Formula; Space group; System; Theory; Remark; Result; measured
trigonal HgZnSe2; P3m1; Bi_Se defect (next to 3 Hg and 1 Zn), 1-in-16 replacement; vdW-DF-C09; doubtful: it includes the strain energy of another functional's geometry; energy of substitution 1.7 eV; -
tetragonal Ti2CN; P4/mmm; (110) surface, thickness t = 10.7 Å; optB88-vdW; -; average DOS within approximately ±0.2 eV of the Fermi level 0.338 states/eV per atom; -
trigonal In3P2Sb; P3m1; Si_Sb defect, 1-in-4 replacement; r²SCANh; -; computed HOMO-LUMO gap 0.000 eV; -
Bi2In2As3Br3; -; neutral Br vacancy (site 1 of 3) in a sheet, 20-atom cell; rVV10; doubtful; "net spin magnetisation per cell 0.366 μB; largest on-site spin moment 0.039 μB"; -
rhombohedral GaAlO3; R32; -; DFT (PBEsol); -; "a-axis length 4.894 Å; cell parameter along the c axis 13.23 Å; crystal density 5.254 g/cm3; mean nearest-neighbor separation 1.897 Å; avg. distance from Ga to its 6 NNs 1.999 Å"; -
WMoN2; P63/mmc; neutral Mo vacancy, 32-atom cell, from the pure elements; DFT (PBEsol); -; formation enthalpy 0.7 eV; -
ZnSnO3; C2/m; -; DFT-LDA; -; smallest interatomic separation 1.895 Å; -
alpha-GeSe; -; -; PET-OMat-S (machine-learned potential); doubtful: it includes the strain energy of another functional's geometry; E_f -0.2 eV per atom; formation enthalpy -50.3 kJ/mol (298.15 K)
bcc Fe; Im-3m; (001) surface, thickness t = 8.5 Å; WC; -; net magnetic moment μ 2.6 μB/atom; -
monoclinic PtNiCu2; C2/m; (010) surface, thickness t = 6.6 Å; optB88-vdW; -; WF 4.7 eV; -
Sb4Se3S3; -; two-dimensional crystal; HSEsol; doubtful; E_vac − E_CBM 4.7 eV; -
ε-Cu3Sb; Pmmn; (100) surface, thickness t = 8.6 Å; PBE+D4; -; average DOS within approximately ±0.2 eV of the Fermi level 0.255 states/eV per atom; -